Simulation summary

formula & space group & case & method & remark & result & observed \\
\hline
MgCd2Te3 & Cc & - & r²SCAN with spin-orbit coupling & - & VBM spin splitting (r2SCAN) 0.000 meV; linear spin-splitting coefficient at the valence band maximum (r2SCAN) 0.05 eV Å; r2SCAN Rashba fraction of the VBM spin texture 60 %; r²SCAN VB-edge uniaxial spin fraction 93 %; overall single-axis fraction of the VBM spin texture (r2SCAN) 64 % & - \\
Sm$_{3}$BiO$_{6}$ & No. 206 & - & r²SCAN & - & crystallographic density D$_{x}$ 7.60 g/cc; decomposition energy (negative if stable) 21 meV/atom & - \\
Zr$_{4}$CN$_{3}$ & No. 166 & compare: mixture & DFT-LDA & - & computed LDA band gap 0.00 eV & - \\
RbSb (100) & No. 14 & - & the study of adsorption in HSE06+D4 (starting from r²SCAN+rVV10's structures) & - & CO adsorption energy (HSE06+D4) -0.24 eV & - \\
Sc$_{4}$C$_{3}$ & No. 220 & H$_\text{i}$ & r²SCAN & may include the filling of a band & binding energy of a single interstitial H atom -0.91 eV & - \\
CuInSiTe$_{4}$ & No. 82 & - & r²SCAN & - & net magnetization 0.00 μB/atom & - \\
Na2UO4 & Pbam & - & r²SCAN & - & self-trapped hole (STH) level above E$_{v}$ 0.95 eV; energy gain upon hole self-trapping 0.34 eV & - \\
Sr$_{3}$YMg$_{8}$(PO$_{4}$)$_{8}$ & No. 143 & - & PBE0 & - & cell volume per atom 13.6 Å3/atom & - \\
Sr$_{2}$Sc$_{2}$O$_{5}$ & No. 55 & - & r²SCAN, without spin-orbit coupling, over all directions & - & CBM effective mass 0.98 m₀ & - \\
YSc$_{2}$N$_{3}$ & No. 164 & H$_\text{i}$ & the study of a defect (r²SCAN, against HSE06's band edges) & - & defect formation energy for a midgap Fermi level, minimized over the allowed atomic chemical potentials 0.69 eV & - \\
CrNi$_{4}$ & No. 87 & - & r²SCAN & - & bulk modulus K 200 GPa & - \\
BiSc$_{3}$S$_{6}$ & No. 11 & - & HSE & - & computed lowest direct bandgap 2.43 eV; computed band-gap energy (incl. SOC) 2.01 eV; crystallographic density D$_{x}$ 4.27 g/cc; decomposition energy (negative if stable) 49 meV/atom & - \\
NdBi$_{2}$TiNbO$_{9}$ & No. 4 & - & r²SCAN & - & cell volume per atom 13.3 Å3/atom & - \\
Zr$_{3}$O (0001) & No. 182 & - & r²SCAN & on the Zr side of (0001), with the saddle 0.66 eV below the gas & r2SCAN E$_{act}$ for surface dissociation of NH$_{3}$ (gas-phase initial state) 0.00 eV & - \\
CrBe8Sn4Si3P16 & I-4 & - & r²SCAN & - & formation energy per atom -0.32 eV/atom & - \\
NaBa2Cu3S5 & C2/m & - & HSE & - & computed band gap 1.56 eV & - \\
MnZnGe & P4/nmm & - & r²SCAN & - & cell volume per atom 15.5 Å3/atom & - \\
Ce$_{4}$Ge$_{2}$Bi & No. 122 & - & r²SCAN+rVV10 & - & shear modulus of elasticity 30 GPa; Young's modulus E 76 GPa & - \\
Fe$_{5}$GaGe$_{2}$ & No. 139 & - & r²SCAN & - & net magnetization 1.68 μB/atom & - \\
Ho$_{5}$S$_{7}$ & No. 12 & - & r²SCAN & - & bulk modulus K 86 GPa & - \\
tolovkite (IrSbS) & No. 198 & - & derived from a search for surface states (r²SCAN) & - & fraction of the bulk semilocal band gap retained at the surface 38 % & - \\
CrB-type titanium monoboride & - & without spin polarization & r²SCAN+rVV10 & - & crystallographic density D$_{x}$ 4.63 g/cc; E$_{coh}$ per atom 6.51 eV/atom; DOS at E$_{F}$ 0.459 per eV per atom & TiB (Pnma): density = 4.5 g/cm³, cohesive energy = 279 kcal/mol (298 K) \\
rock-salt thorium monocarbide & No. 225 & - & r²SCAN & - & cell volume per atom 19.3 Å3/atom & - \\
Mn$_{2}$Co$_{4}$GaGe (11-20) & No. 166 & - & PET-MAD & - & MLIP molecular adsorption energy of N$_{2}$ (MLIP-relaxed structures) -1.30 eV & - \\
PrTiSbO$_{6}$ & No. 149 & - & HSE & without spin-orbit coupling & electron complexity factor (HSE06) 1.1; smallest principal electron effective mass (HSE06) 0.75 m₀; maximum eigenvalue of the electron effective mass tensor at the HSE06 level 2.91 m₀; min[E$_{CB2}$(k) − E$_{CB1}$(k)] for k near the CBM (HSE06) 0.76 eV; assured HSE06 conduction-band complexity factor 1.1; assured electron DOS mass m$_{de}$ calculated with the HSE06 hybrid functional 1.08 m₀ & - \\
Tl$_{3}$SbS$_{3}$ & No. 160 & - & r²SCAN+rVV10 & - & net magnetization 0.00 μB/atom & - \\
ordered Ta$_{0.5}$Nb$_{0.5}$S$_{2}$ & No. 6 & - & r²SCAN+D4 & - & exfoliation energy per unit area 17.4 meV/Å²; exfoliation energy E$_{exf}$ (dispersion term omitted) 4.79 meV/Å² & - \\
Ag2MgSiTe4 & I-4 & - & derived from HSE06, and from the study of doping limits (r²SCAN, against HSE06's band edges) & - & energy span from the hole-doping limit to the electron-doping limit 0.58 eV & - \\
SrSmAl3O7 & Cmm2 & (110) surface & r²SCAN & - & E$_{surf}$ 1.99 J m-2 & - \\
ScVO3 & Ibca & gap: HSE06, wavelength: 589, thickness: 500 & r²SCAN+U with independent particles and HSE06's gap, at 589 nm & - & refractive index at 589 nm (for photon energies below the direct gap) 2.16; Δn at 589 nm (for hν < direct E$_{g}$) 0.086 & - \\
Na$_{3}$Sn$_{4}$S$_{8}$ (100) & No. 12 & - & r²SCAN & - & r2SCAN energy change on adsorption of H$_{2}$O without dissociation -0.55 eV & - \\
ordered Hf$_{0.2}$Zr$_{0.8}$C (112) & No. 139 & - & r²SCAN & - & work function 3.73 eV & - \\